According to r2SCAN, Mg3S2Se (space group R3m) has a frequency of the lowest Γ-point optical mode (negative values denote imaginary frequencies) of 62.14 1/cm, an average electronic part of the relative permittivity of 3.929, a direction-averaged n(0) of 1.982 and a birefringence Δn (n_e − n_o) of 0.011.
At the PBEsol level, CrCu3 (space group Fm-3m) (remark: not the ground state) shows a C12 of 140.7 GPa, a C44 of 109.3 GPa, a highest spin moment of any atom of 2.990 Bohr magnetons and a ν (Hill average) of 0.384.